Calculated properties

* La6CoTe2 in P31m, #157, Sr substituting for La (SrLa) (13-fold site), 1 in 18: r²SCAN (remark: doubtful: the cells may differ in a second way, such as a distortion that only some of them made, so their differences needn't come from the stated change) lattice constant a 8.817 Å, lattice constant c 4.095 Å, mean distance from the doped site to its 13 nearest neighbours 3.780 Å, change in volume per atom 1.129 %
* CsPbAs in R3m, #160: HSE06 lattice constant a 7.587 Å, lattice constant b 4.380 Å, lattice constant c 7.338 Å, density 6.021 g/cm³, mean distance to the nearest neighbour 3.064 Å, β of the conventional cell 110.2 °